Within rev-vdW-DF2, TaSnPtS6 (space group P3m1) is found to have a lattice parameter a of 3.537 Å, a c-axis length of 16.93 Å, a ρ of 6.219 g/cc, a mean nearest-neighbor separation of 2.486 Å, a shortest Pt–neighbor distance in the first coordination shell of 2.393 Å and a first-shell Pt bond distance (max.) of 2.394 Å.